Computed values

Zr3TiTa4Si4 [#38] was studied in PET-OMAD-S (machine-learned potential), where its B0 equals 153 GPa.
LiBa2AgBr6 [#146] was studied in PBEsol, where its B0 equals 17 GPa.
Within PBEsol, Gd3CoSn [#221] is found to have a B0 of 56 GPa.
Within HSE06, TiTaNbC3 [#164] is found to have a B0 of 317 GPa.
Within PBEsol, Na3Au2Br [P4/mmm] is found to have a B0 of 29 GPa.
TiMoSi2C4 [#156] was studied in PBEsol, where its B0 equals 205 GPa.
Within PBEsol, RbLi2Bi [#166] is found to have a B0 of 16 GPa.
Zn2SnTe4 [I-4] was studied in HSE06, where its B0 equals 29 GPa.
SnPbAuBr7 [P1] was studied in PBEsol, where its B0 equals 15 GPa.
Within PET-OMAD-S (machine-learned potential), Ba6Sr2MgCa3 [Imm2] is found to have a B0 of 10 GPa.
Within PBEsol, YNiBi [#194] is found to have a B0 of 87 GPa.
In2GaBBi2Sb2 [#25] was studied in PBEsol, where its B0 equals 47 GPa.
Within PET-MAD-S 1.6 (machine-learned potential), In6Bi3Te2Se [C2/m] is found to have a B0 of 49 GPa.
MgLaPd2Ge [#119] was studied in PBEsol, where its B0 equals 97 GPa.
Within PET-OMAD-S (machine-learned potential), MgHgS2 [#156] is found to have a B0 of 57 GPa.
Within MACE-MPA-0 (machine-learned potential), VPd [#51] is found to have a B0 of 154 GPa.